Simulation summary

CsSc4Zr8N15 (C2/m) was studied in r2SCAN meta-GGA, where its shear modulus equals 40 GPa and its Young's modulus equals 104 GPa.
RaLaFe2O5 (P4/mmm) was studied in r2SCAN+U, where its shear modulus equals 70 GPa and its Young's modulus equals 179 GPa.
Within r2SCAN meta-GGA, Ti4Ta9V5Ge6C12 (P3m1, trigonal) is found to have a shear modulus of 123 GPa and a Young's modulus of 311 GPa.
Ca2CdZnZr2Ti2O12 (P4_2, tetragonal) was studied in r2SCAN meta-GGA, where its shear modulus equals 97 GPa and its Young's modulus equals 249 GPa.
AuCu3-type YIn3 (Pm-3m) was studied in r2SCAN meta-GGA, where its shear modulus equals 28 GPa and its Young's modulus equals 72 GPa.
Ti5SnN2 (Cmmm, orthorhombic) was studied in r2SCAN meta-GGA, where its shear modulus equals 71 GPa and its Young's modulus equals 187 GPa.
Mg3Zn3In2N2S6 (Pca2_1, orthorhombic) was studied in r2SCAN meta-GGA, where its shear modulus equals 31 GPa and its Young's modulus equals 84 GPa.
Cd9O2S7 (P-4m2, tetragonal) was studied in r2SCAN meta-GGA, where its shear modulus equals 18 GPa and its Young's modulus equals 50 GPa.